Ni2InSnO6 in R3 was studied in r²SCAN+U, where its saturation magnetisation μ_0M_s equals 0.32 T and its spin polarisation at the Fermi level equals 100 %.